DFT results

Calculations on the (10-14) surface plane of MgZnO2 (space group No. 166) (terminated by MgZnO2 over MgZnO2) with DFT (r2SCAN) yield a shift of the outer O atoms toward the vacuum, relative to the slab midplane of 0.02 Å, a shift of the outer Zn atoms toward the vacuum, relative to the slab midplane of -0.03 Å and a shift of the outer Mg atoms toward the vacuum, relative to the slab midplane of -0.03 Å.